First-principles data

r²SCAN+SOC run on orthorhombic Al₂Cu₂InSc₂Sn (space group #65) (remark: doubtful: it includes the strain energy of another functional's geometry) finished: formation energy from the elements = -0.34 eV/atom
r²SCAN+rVV10 run on monoclinic Mo₂Se₃Te₅W₂ (space group #8) finished: formation energy from the elements = -0.35 eV/atom
WC run on tetragonal Cu₂GeMgSe₄ (space group #82) (remark: doubtful: it includes the strain energy of another functional's geometry) finished: formation energy from the elements = -0.41 eV/atom
DFT-r2SCAN run on monoclinic Al₁₂Nb₂Ta (space group #8) finished: formation energy from the elements = -0.19 eV/atom